DFT results

[PBEsol] Ge2Sb2SeTe4 (010) in Cm, slab thickness = 8.9 Å: electron affinity = 4.57 eV